DFT results

| formula | space group | method | remark | mixing energy relative to HfSiC2 and TiSiC2 in the P3m1 structure [meV per atom] |
|---|---|---|---|---|
| trigonal TiHf2Si3C6 | P31m | TPSS | doubtful: it includes the strain energy of another functional's geometry | -4.877 |